Q: What does harmonic transition-state theory on RPBE//rev-vdW-DF2 give for the ring-opening step cyclo[C(CH3)(NCH3)N(CH3)Si]* -> SiC(CH3)(NCH3)2* on the Ru(10-11) surface (remark: a pose with a barely broken bond is lower; only an estimate, as no saddle converged; further bonds break past the saddle)?
A: The log10 of the forward rate constant in s⁻¹ (200 °C) is -7.0, the log10 of the forward rate constant in s⁻¹ (300 °C) is -3.4 and the log10 of the forward rate constant in s⁻¹ (400 °C) is -0.8.

Q: What does harmonic transition-state theory on rev-vdW-DF2 give for Rh(C2H4)(acac)(a) → Rh(C2H4)(a) + acac(a) on rhodium(211) (acac: acetylacetonate) (remark: this method missed its lab check on barriers)?
A: The log10 of the forward rate constant in s⁻¹ (200 °C) is 9.9, the log10 of the forward rate constant in s⁻¹ (300 °C) is 10.5, the log10 of the forward rate constant in s⁻¹ (400 °C) is 10.9 and the log10 of the backward rate constant in s⁻¹ (300 °C, per site at unit coverages) is 6.7.

Q: What does harmonic transition-state theory on rev-vdW-DF2 give for MoCl4* + BH2* → MoCl3* + BH2Cl* on Mo(321) (remark: this method missed its lab check on barriers; the barrier may be too low, as DFT didn't follow the whole path; a much lower path may exist; only an estimate, as no saddle converged; a reactant or product has no intact minimum)?
A: The log10 of the forward rate constant in s⁻¹ (200 °C, per site at unit coverages) is -8.7, the log10 of the forward rate constant in s⁻¹ (300 °C, per site at unit coverages) is -5.0 and the log10 of the forward rate constant in s⁻¹ (400 °C, per site at unit coverages) is -2.4.

Task: estimate the harmonic transition-state theory on optB88-vdW//rev-vdW-DF2 result for loss of one H atom from adsorbed SiH2Cl to the surface, forming SiHCl* and H*, on Si-terminated CoSi2(111) (remark: the same calculation in rev-vdW-DF2 missed its lab check on barriers).
Answer: log10 of the forward rate constant in s⁻¹ (200 °C) 10.3, log10 of the forward rate constant in s⁻¹ (300 °C) 10.7, log10 of the forward rate constant in s⁻¹ (400 °C) 11.0 and log10 of the backward rate constant in s⁻¹ (300 °C, per site at unit coverages) 8.6

Q: What does harmonic transition-state theory on rev-vdW-DF2 give for the reaction SiOC(CF3)(CHC(CF3)(O))* → hfac* + Si* on Ir(111) (hfac: hexafluoroacetylacetonate) (remark: this method missed its lab check on barriers)?
A: The log10 of the forward rate constant in s⁻¹ (200 °C) is 6.3, the log10 of the forward rate constant in s⁻¹ (300 °C) is 7.5, the log10 of the forward rate constant in s⁻¹ (400 °C) is 8.4 and the log10 of the backward rate constant in s⁻¹ (300 °C, per site at unit coverages) is 10.1.

Task: estimate the harmonic transition-state theory on RPBE//rev-vdW-DF2 result for the reaction SiH3OC(CF3)(CHC(CF3)(O))* → hfac* + SiH3* on Cu(111) (hfac: hexafluoroacetylacetonate) (remark: it probably has a faster way to split; the reactant is unbound in this method, so this means little).
Answer: log10 of the forward rate constant in s⁻¹ (200 °C) 13.0, log10 of the forward rate constant in s⁻¹ (300 °C) 13.1 and log10 of the forward rate constant in s⁻¹ (400 °C) 13.1

Q: What does harmonic transition-state theory on RPBE//rev-vdW-DF2 give for the surface reaction CH3CCH2(ads) → CH3CCH(ads) + H(ads) on C49-TiSi2(021) with Si termination (lattice parameters a < c < b)?
A: The log10 of the forward rate constant in s⁻¹ (200 °C) is 7.3, the log10 of the forward rate constant in s⁻¹ (300 °C) is 8.3, the log10 of the forward rate constant in s⁻¹ (400 °C) is 8.9 and the log10 of the backward rate constant in s⁻¹ (300 °C, per site at unit coverages) is 7.5.